{"formula": "ZnO(0001)A [P6_3mc] covered by Sn(100) [I4_1/amd]", "xc": "r2SCAN+rVV10 with HSE06 band edges", "remark": "this method failed a lab check: a barrier's change between two metals on one substrate", "Schottky barrier to the conduction band [eV]": -0.03, "Schottky barrier to the valence band [eV]": 2.55}
{"formula": "a-Ti0.6Si0.4O2/SiGe insulator-semiconductor interface", "xc": "r2SCAN", "remark": "a learned potential made the glass; this method failed its lab check", "mass density of the insulator [g/cm³]": 2.701, "optical dielectric constant of the insulator": 3.243}
{"formula": "ZrO2(111) [Fm-3m]/RbLuS2(0001) [R-3m]", "xc": "r2SCAN+rVV10", "W_sep [J m-2]": 0.24, "shortest interfacial contact distance [Å]": 3.01, "dipole-induced potential shift at the interface [eV]": 1.86}
{"formula": "ScZn on a SiGe(110) substrate", "xc": "r2SCAN with HSE06 band edges", "remark": "this method failed its lab check", "Schottky barrier to the conduction band [eV]": 0.43, "Schottky barrier to the valence band [eV]": 0.61}
{"formula": "CaMg2N2(10-11) [P-3m1] with a ZnSe(110) [F-43m] overlayer", "xc": "r2SCAN+rVV10 with HSE06 band edges", "valence band offset (ZnSe relative to CaMg2N2) [eV]": -0.90, "conduction band offset (ZnSe relative to CaMg2N2) [eV]": -1.87}
{"formula": "AlP0.625As0.375–Al0.625Ga0.375As0.5P0.5 heterointerface (substrate: GaP(001))", "xc": "HSE06 + SOC", "conduction band offset (Al0.625Ga0.375As0.5P0.5 relative to AlP0.625As0.375) [eV]": 0.230, "valence band offset (AlP0.625As0.375 relative to Al0.625Ga0.375As0.5P0.5) [eV]": -0.292, "calculated band gap Eg of AlP0.625As0.375 [eV]": 1.904, "calculated band gap Eg of Al0.625Ga0.375As0.5P0.5 [eV]": 1.843}
{"formula": "Immm Sr2PdO3(001) on R-3m RbHoSe2(0001)", "xc": "r2SCAN+rVV10 with HSE06 band edges", "remark": "4f levels left out", "valence band offset (Sr2PdO3 relative to RbHoSe2) [eV]": -1.33, "conduction band offset (Sr2PdO3 relative to RbHoSe2) [eV]": -1.87}
{"formula": "Au(111)/LiTaO3(10−10)", "xc": "r2SCAN+rVV10 with HSE06 band edges", "Schottky barrier to the conduction band [eV]": 2.39}
{"formula": "CaAu5 on a Si(110) substrate", "xc": "r2SCAN", "γ_int [J m-2]": 0.35}
{"formula": "I4/mcm Ni2B(101) on Pnma Ca3AsN(100)", "xc": "r2SCAN+rVV10 with HSE06 band edges", "remark": "this method failed a lab check: a barrier's change between two metals on one substrate", "Schottky barrier to the conduction band [eV]": 1.24, "Schottky barrier to the valence band [eV]": 0.39}
{"formula": "TiSi2(010) [Cmcm]/MgMoN2(0001) [P6_3/mmc]", "xc": "r2SCAN+rVV10", "shortest interfacial contact distance [Å]": 2.72, "dipole-induced potential shift at the interface [eV]": 1.79}
{"formula": "NiSi(001) [Pnma]/Ti2O(01-11) [P-3m1]", "xc": "r2SCAN+rVV10", "W_sep [J m-2]": 3.20, "shortest interfacial contact distance [Å]": 2.35, "CPD [eV]": 1.13}
{"formula": "Ti5Te4(110) [I4/m]/CdSnAs2(110) [I-42d]", "xc": "r2SCAN+rVV10", "remark": "this method failed a lab check: work of separation", "W_sep [J m-2]": 0.88}
{"formula": "amorphous Ta0.9Ti0.1O2.45 on GaN", "xc": "dielectric-dependent PBE0", "remark": "a learned potential made the glass", "calculated insulator bandgap Eg [eV]": 5.479}
{"formula": "GaP0.5625As0.4375–AlP0.875As0.125 heterointerface (substrate: GaP0.5625As0.4375(001))", "xc": "HSE06 + SOC", "conduction band offset (AlP0.875As0.125 relative to GaP0.5625As0.4375) [eV]": -0.668, "valence band offset (GaP0.5625As0.4375 relative to AlP0.875As0.125) [eV]": 0.742, "calculated band gap Eg of GaP0.5625As0.4375 [eV]": 2.023, "calculated band gap Eg of AlP0.875As0.125 [eV]": 2.096}
{"formula": "lanthanum substitution for cobalt at the CoSi2(110)/Si(110) interface", "case": "1.59×10¹⁴ per cm²", "xc": "HSE06", "remark": "another sort of site lies lower; a lone dopant may differ; an idealized interface; the same calculation in r2SCAN failed its lab check", "ΦBn [eV]": 0.37, "ΦBp [eV]": 0.78}